DFT results

atomic O adsorbed on Mo(110) precovered with 1.7 (CH3)3CN per nm², 1.75 nm² cell; rev-vdW-DF2; shortest bond from adsorbate O to surface Mo: 2.05 Å